{"compound": "Ir_Si in TaSi2(10-12) (Si termination, depth 4.2 Å)", "method": "rev-vdW-DF2", "height of Ir above the clean surface's top atoms [Å]": -3.96, "displacement of Ir from the lattice site [Å]": 0.19, "distance from Ir to the nearest Si [Å]": 2.48, "distance from Ir to the nearest Ta [Å]": 2.63, "Bader charge of Ir [e]": -1.28, "largest displacement of a host atom [Å]": 0.24}